(10-11) hexagonal Ba10Ge7O3 surface [P-6m2, hexagonal] by r2SCAN => surface formation energy 0.61 J m-2
Ba2SrSb2 [P21/c], (230) surface by r2SCAN+rVV10 (remark: may be polar) => surface formation energy 0.63 J m-2
(001) orthorhombic Hg3In4S surface [Cmmm, orthorhombic] by r2SCAN+rVV10 => surface formation energy 0.55 J m-2
Sc3PtSi3 [Pnma], (201) surface by r2SCAN => surface formation energy 1.55 J m-2
Sc4CoGe8 [Pmm2], (001) surface, no spin by r2SCAN => surface formation energy 1.25 J m-2
(2-1-11) trigonal Co7Ni2 surface [P-31m, trigonal] by r2SCAN => surface formation energy 2.27 J m-2
Ir2Cu [P-3m1], (0001) surface by r2SCAN => surface formation energy 2.16 J m-2
(012) monoclinic Hf2IrGe surface [P21/m, monoclinic] by r2SCAN => surface formation energy 1.51 J m-2
Al11Se16 [P-4m2], (001) surface by r2SCAN => surface formation energy 0.27 J m-2
(110) tetragonal Sc4OsPt3 surface [P4/mmm, tetragonal] by r2SCAN => surface formation energy 1.63 J m-2
Sc5CCl8 [C2/m], (100) surface by r2SCAN => surface formation energy 0.13 J m-2
(20-21) hexagonal Hf6PtAl2 surface [P-62m, hexagonal] by r2SCAN => surface formation energy 2.05 J m-2
CuPtO2 [Pmna], (101) surface by r2SCAN => surface formation energy 1.53 J m-2
(101) orthorhombic K3In3Bi2 surface [Cmcm, orthorhombic] by r2SCAN (remark: perhaps lowered by a distortion) => surface formation energy 0.20 J m-2
(11-1) monoclinic Ag3Pb2Cl7 surface [Cm, monoclinic] by r2SCAN+rVV10 => surface formation energy 0.40 J m-2
(010) orthorhombic NaCu3O2 surface [Ibam, orthorhombic] by r2SCAN+U => surface formation energy 0.40 J m-2
(10-11) trigonal Tl4As2O7 surface [P-3m1, trigonal] by r2SCAN+rVV10 => surface formation energy 0.40 J m-2
(170) orthorhombic EuRhIn2 surface [Cmcm, orthorhombic] by r2SCAN => surface formation energy 0.92 J m-2
(11-23) rhombohedral NaTi8O13 surface [R-3, rhombohedral] by r2SCAN => surface formation energy 0.87 J m-2
(110) cubic Ru3Si7 surface [Im-3m, cubic] by PBEsol => surface formation energy 1.71 J m-2
(001) tetragonal Sr10MnRu4O20 surface [I4/mmm, tetragonal] by r2SCAN => surface formation energy 0.75 J m-2
(131) orthorhombic Fe2Co3Si surface [Cmmm, orthorhombic] by r2SCAN => surface formation energy 2.36 J m-2
(10-12) hexagonal KNd2S3 surface [P63/mmc, hexagonal] by r2SCAN (remark: perhaps lowered by a distortion) => surface formation energy 0.65 J m-2
(101) tetragonal SrHgBr4 surface [I41/a, tetragonal] by r2SCAN => surface formation energy 0.20 J m-2